First-principles data

crystal & symmetry & case & functional & remark & result \\
\hline
low-density a-InGaZnO$_{4}$ (ρ = 5.24 g/cm³) & - & O atom (bonded to 2 Ga and 1 Zn; 3.58 Å from the defect) at an O vacancy holding one H (charge +1; as H on metal; the missing O was bonded to 1 In and 2 Zn; nearest metals Zn at 1.8 Å, In at 2.2 Å, Zn at 2.9 Å, Ga at 3.1 Å and Ga at 3.2 Å) & r2SCAN & not checked against measurements; a learned potential made the glass; without the cell's charged background, about 0.2 eV higher per unit of positive charge; with the core hole its sign may differ & ΔE$_{B}$(O 1s, initial state) with respect to the pristine-film O average 1.03 eV; initial-state oxygen 1s core-electron binding energy minus that of the same atom without the defect 0.58 eV \\
6-atom palladium nucleus on the clean monoclinic HfO$_{2}$($\bar{1}$11) surface & - & most stable isomer not lying flat on the surface & r2SCAN+rVV10 & - & shortest Pd-Pd distance in the cluster 2.54 Å; shortest distance to a surface O atom 2.04 Å; Bader charge transfer from the cluster to the support (positive when the cluster loses electrons) -0.03 e; net Hirshfeld spin moment of the cluster 0.0 Bohr magnetons; energy to detach the cluster from the support with its shape held frozen (positive if bound) 6.82 eV \\
amorphous In-Ga-Zn oxide (In:Ga:Zn = 2:1:1) & - & Zn atom (bonded to 4 O; 3.27 Å from the defect) at an O vacancy holding one H (charge -1; as H on metal; the missing O was bonded to 1 In and 2 Ga; nearest metals Ga at 1.8 Å, In at 2.1 Å, Ga at 2.7 Å, In at 3.2 Å and Zn at 3.3 Å) & HSE06 on r2SCAN geometries & such values missed their lab check; a learned potential made the glass; it may ionize in a larger cell; metals trap two of the electrons, and in HSE06 such forms are almost never as stable as charge +1; includes a lasting rearrangement of the glass & electric quadrupole interaction constant C_Q(⁶⁷Zn) 30.1 MHz \\
tetragonal rutile SnO$_{2}$ & - & point defect H$_{\mathrm{O}}$, under the most favourable growth conditions for the dopant, Δμ_H = -0.71 eV and Δμ_O = -2.81 eV relative to the elemental phases & r2SCAN with HSE06 band edges + a hydrogenic model with r2SCAN's band mass & not checked against measurements & formation energy in the 0 charge state with the Fermi level at the valence band maximum 1.98 eV \\
W/F/W sandwich with bcc (110) leads and an F coverage of 3.5 atoms/nm² & - & from bottom to top, no twist between close-packed directions & PBEsol + Landauer transport & the same calculation in r2SCAN missed its lab check on sharp joins of pure metals; an idealized interface & resistance–area product (RA) 0.638 fΩ m²; R̄ 36.2 %; G/A (Landauer) 0.5677 ×10¹⁵ S/m² \\
Y3ReB7 & Cmcm & r2SCAN structure, axes a < c < b & HSE06 + Boltzmann transport with a constant mean free path & the same calculation in r2SCAN missed its lab check; the mean Hall coefficient's sign depends on the scattering that is assumed & effective carrier density derived from the magnitude of the averaged Hall coefficient at 295 K 1.11 ×10²² cm⁻³; Hall mobility per nanometre of carrier mean free path (T = 295 K) 1.33 cm² V⁻¹ s⁻¹ \\
aqueous conversion of [MoO3(C2H3O2)2(H2O)]²⁻ (octahedral, singlet, ligand bound by 2 carboxyl O) to [MoO3(C2H3O2)2]²⁻ (octahedral, singlet, ligand bound by 3 carboxyl O) & - & balanced by liquid water; ligand, in any protonation state: acetate & ωB97M-V/SMD//B3LYP-D4 with 12 explicit outer waters and a learned potential's vibrations & not checked against measurements; unsure by about 10 kJ/mol & change in standard Gibbs free energy at 25 °C 31.0 kJ mol⁻¹ \\
Ca-doped monoclinic ZrO$_{2}$ (P21/c) with Ca on 6.25% of cation sites and charge-compensating vacancies on 3.12% of O sites & - & in-plane lattice fixed to the polar phase's (111) plane at +2% biaxial strain, most stable orientation of this phase, one Zr$_{30}$Ca$_{2}$O$_{62}$ special quasirandom structure & r2SCAN & not checked against measurements & mean strain-clamped static permittivity, electronic plus ionic 21.3; clamped out-of-plane static dielectric constant, long axis tilted ~55° and 2-fold axis ~55° from the film normal, the normal lying within the obtuse angle 21.6; one third of the trace of the optical dielectric tensor 4.85; lowest principal static dielectric constant at constant strain 18.3; intermediate principal component of the static permittivity tensor (clamped) 22.2; maximum principal static dielectric constant, strain-clamped 23.3 \\
amorphous mixed oxide of indium, gallium and zinc in the atomic proportions 1:1:4 & - & O atom (neighbours Ga at 1.92 Å (which has 4 O), Ga at 1.98 Å (4 O), Zn at 2.06 Å (4 O), Zn at 2.09 Å (4 O); 1.46 Å from the defect) at an O vacancy (charge +2; the missing O was bonded to 1 In, 1 Ga and 2 Zn; nearest metals Zn at 1.7 Å, Zn at 2.1 Å, Ga at 2.3 Å, In at 2.7 Å and Zn at 3.1 Å), broadening = 1 eV, energy calibrated to expt. ZnO peak & r2SCAN with a full core hole & such values missed their lab check; a learned potential made the glass & oxygen K-edge photoabsorption onset (defined by σ reaching 0.25 Mb) 533.11 eV; E$_{centroid}$ (O K-edge XAS, 528–548 eV) 538.21 eV; O K-edge absorption peak energy (single peak) 534.9 eV \\
the product complex of the gas-phase ligand exchange RhCl(CO)2 + SiH2I2 → RhI(CO)2 + SiH2ClI & - & singlet & PBE0-D3(BJ)//ωB97X-D3(BJ) & not checked against measurements & enthalpy relative to the separated reactants at 298 K -136.3 kJ mol⁻¹ \\
wurtzite ZnO with Li on 8.33% of the cation sites and Ga on 8.33% of the cation sites & - & stress-free, one quasi-random Zn40Li4Ga4O48 cell, single domain & LDA & not checked against measurements & stiffness tensor element c$_{11}$ 206 GPa; stiffness tensor element c$_{12}$ 124 GPa; stiffness tensor element c$_{13}$ 107 GPa; stiffness tensor element c$_{33}$ 206 GPa; stiffness tensor element c$_{44}$ 38 GPa \\
reduced-density amorphous SiO$_{2}$ & - & one HF molecule, at one supercell's bottleneck, ringed by 9 Si and 9 O atoms and centred 2.56 Å from the nearest atom of the empty host, with a closest H–O contact of 2.08 Å & rev-vdW-DF2 on r2SCAN+rVV10 geometries & not checked against measurements; the glass is a bond-switching model; a lower path may be missing & permeation barrier (highest point on the lowest-barrier path through the glass, relative to the free gas) -0.10 eV; diffusion activation energy E$_{D}$ (maximum along the most favourable pathway through the glass, measured from the most stable site) 0.32 eV \\
4H-SiC & No. 186 & O$_{\mathrm{C}}$-P$_{\mathrm{Si}}$ pair, 4H polytype, charge +1, on the Si site with 4 C at 1.88 to 1.89 Å and the C site with 4 Si at 1.88 to 1.90 Å, atom: P with 3 C at 1.84 to 1.85 Å, part of the defect & HSE06 ΔSCF on r2SCAN geometries & such values missed their lab check, which had only other elements & P 2p core-level binding energy shift relative to substitutional P on the Si site in charge state +1 -2.23 eV \\
hexagonal AuMg$_{3}$ & No. 185 & r²SCAN geometry & HSE06 & - & average carrier speed at the Fermi level 10.6 ×10⁵ m/s \\
bare Mo(110) & - & reaction SiH2(NEt2)2 → SiH(NEt2)2* + H* (SiH2(NEt2)2 = bis(diethylamino)silane) at a full inhibitor layer of (dimethylamino)trimethylsilane (bound by SiMe3(NMe2) → SiC5H14N* + ½ H2; 2.0 per nm²), 1.54 nm² cell & r2SCAN+rVV10 & the inhibitors move aside, over an unknown barrier & Bader charge on the reacting Si atom in the transition state 1.83 e; Bader charge on the reacting H atom in the transition state -0.38 e \\
intermediate in the gas-phase ligand metathesis WF$_{6}$ + AlH$_{3}$ → WHF$_{5}$ + AlH$_{2}$F & - & S = 0, new bonds formed and old bonds not yet broken & PBE0-D3(BJ)//ωB97X-D3(BJ) & not checked against measurements & enthalpy relative to the separated reactants at 298 K -75.0 kJ mol⁻¹ \\